Calculated properties

With DD-PBE0 on HSE06 geometries, we obtain for Pt on Ga's site in InGaZnO4 (P2/m) (Ga and Zn ordered in rows, charge +2, spin 1/2, about C1 symmetry, nucleus: In with 6 O at 2.13 to 2.25 Å, 3.68 Å from the atom with the most spin) (remark: the isotropic part lacks core polarization) an isotropic ¹¹⁵In hyperfine coupling a of -3.80 MHz and an axial ¹¹⁵In hyperfine coupling b (A∥ = a + 2b) of 0.29 MHz.
Calculations on the reaction [C11H19O2]* + Hf(NMe2)4 → NMe2* + [C11H19O2]Hf(NMe2)3 (Hf(NMe2)4 = tetrakis(dimethylamido)hafnium) at a full inhibitor layer of 2,2,6,6-tetramethyl-3,5-heptanedione (enol) (bound by Hthd + OH* → C11H19O2* + H2O; 1.4 per nm²) on a-SiO2 with an OH site density of 4.1 sites/nm² (1.45 nm² cell, gas at 10 Pa) with transition-state theory on ωB97M-V//r2SCAN+rVV10 (remark: not checked against measurements; a higher saddle may lie on the way; one patch of a glass that a learned potential made; the reference layer relaxed to a lower form; the slab has a lower form; with estimated vibrations) yield a log10 of the rate constant of the reaction from the adsorbed state in s⁻¹ (250 °C) of -20.7.